rhenium(0001)/bismuth oxychloride (001)
functional: r²SCAN+rVV10
interlayer distance at the interface: 2.68 angstrom

bismuth tetratitanate (100)/SnSb₂Te₄(0001)
functional: r²SCAN+rVV10
work of interfacial separation: 0.17 J/m2
shortest nearest-neighbor distance across the interface: 3.09 angstrom
interface dipole potential: 0.08 eV

film of crystalline IrZn on hafnium oxide, with 7 O/nm² at the interface
functional: r²SCAN
remark: a learned potential made the glass; this method failed its lab check
effective work function (EWF): 5.180 eV

V3Si on Si(111), with segregated Te
functional: r²SCAN
interface energy: 0.98 J/m2